[r2SCAN meta-GGA] Ba6SSe3Te2 (C2/m), neutral Vac_Ba (next to 2 S, 3 Se and 1 Te), 36-site supercell: average outward relaxation of the first-neighbor shell around the defect = 0.206 Å, displacement d_max of the most displaced host atom = 0.304 Å
[r2SCAN meta-GGA] CaRh3Sn2 (P6mm), neutral Rh vacancy, 36-atom cell: average outward relaxation of the first-neighbor shell around the defect = -0.024 Å, displacement d_max of the most displaced host atom = 0.157 Å